r2SCAN+SOC predicts that ZrNb2Al2 [P4/mbm, no. 127] has a V/N of 18.1 Å3/atom. rVV10 gives PdPt2TeS4Se [P1, no. 1] a V/N of 20.5 Å3/atom.